First-principles data

YBO3 [Cmcm]; DFT-r2SCAN; theoretical band gap 5.88 eV
Nb7Ba8O24 [P-3m1]; DFT-r2SCAN; theoretical band gap 0.00 eV